Simulation summary

Within r2SCAN+rVV10, SrZn2P2(0001)/BaZrO3(100) is found to have a work of interfacial separation of 0.867 J m-2, a closest atomic contact across the interface of 2.05 angstrom and an interface dipole (ID) of 1.26 eV.